Task: estimate the r²SCAN+rVV10 result for the (10-1) surface of Ag4Hg3Sn2Se9 (space group P1).
Answer: E$_{surf}$ 0.3 J m-2